DFT results

compound & space group & system & theory & remark & energy of formation [eV/atom] \\
\hline
Li2La2Si3O10 & No. 139 & - & MACE-MPA-0 (machine-learned potential) & - & -2.87 \\
Li2VNbO6 & R3 & - & PBE & - & -2.45 \\
tantalum molybdenum oxide TaMoO4 & No. 6 & - & rev-vdW-DF2 & - & -2.28 \\
intermetallic Co3In2Bi2 & No. 12 & - & SevenNet-0 (machine-learned potential) & - & 0.07 \\
ordered Zn0.2Hg0.8S & No. 119 & - & LDA & - & -0.45 \\
GeSnO4 & Cmmm & - & BLYP & - & -1.51 \\
CsNiCl3 & R-3m & - & WC & doubtful: it includes the strain energy of another functional's geometry & -1.23 \\
ordered Cd0.5Hg0.25Zn0.25Te & No. 156 & P3m1 order with 10% unlike pairs & r2SCAN & - & -0.45 \\
In5Te3S2 & I4/mmm & - & PET-OMAD-S (machine-learned potential) & - & -0.33 \\
Mn6RuPtN2 & P4/mmm & - & SevenNet-0 (machine-learned potential) & - & -0.23 \\
molybdenum titanium sulfide Mo3TiS8 & No. 187 & - & r2SCAN+D3(BJ) & - & -1.13 \\
barium tin sulfide BaSnS3 & No. 160 & - & PET-OMat-S (machine-learned potential) & - & -0.69 \\
InGaS2 & I222 & - & PBE & - & -0.45 \\
gallium lutetium aluminum oxide Ga2LuAlO6 & No. 146 & - & PBEsol & - & -2.67 \\
B3As3N8 & No. 6 & - & LDA & doubtful: it includes the strain energy of another functional's geometry & -0.22 \\
scandium yttrium nitride Sc5YN6 & No. 10 & - & optB88-vdW & doubtful: it includes the strain energy of another functional's geometry & -2.20 \\
ZnCdIn4Se8 & C2 & - & PBEsol & - & -0.54 \\
Al3B5N8 & No. 25 & - & PBEsol & doubtful: it includes the strain energy of another functional's geometry & -0.87 \\
Ta4WN4Cl4 & No. 156 & - & PET-MAD-S 1.6 (machine-learned potential) & doubtful: it includes the strain energy of another functional's geometry & -0.58 \\
vanadium tungsten oxide VWO5 & No. 107 & - & PBEsol & - & -2.15 \\
Cs2CuInCl6 & P-3m1 & - & PET-OMAD-S (machine-learned potential) & - & -1.40 \\
V6PN2 & No. 162 & - & revTPSS & doubtful: it includes the strain energy of another functional's geometry & -0.69 \\
ZrNiGe2Si2 & No. 5 & - & r2SCAN & - & -0.01 \\
Ga2AlBN4 & No. 156 & - & PET-OMAD-S (machine-learned potential) & - & -0.76 \\
Rb2Sn2H5Br & P4/mmm & - & PBE & - & -0.13 \\
GaAlBN3 & No. 156 & - & PET-OMAD-S (machine-learned potential) & - & -0.84 \\
VMoSe2Te2 & - & free-standing 2D crystal & PET-OMAD-S (machine-learned potential) & - & -0.45 \\
cobalt nickel silicide CoNi3Si2 & No. 164 & - & LDA & doubtful: it includes the strain energy of another functional's geometry & -0.55 \\
scandium gallium aluminum oxide ScGa2AlO6 & No. 8 & - & PBE & - & -2.48 \\
lanthanum bismuth aluminum oxide LaBiAl2O6 & No. 121 & - & PBEsol & doubtful: it includes the strain energy of another functional's geometry & -2.86 \\
Ba2SrTi3O9 & Pm & - & r2SCAN & - & -3.42 \\
Ta4Ti2C3N3 & No. 189 & - & r2SCAN & doubtful: it includes the strain energy of another functional's geometry & -0.84 \\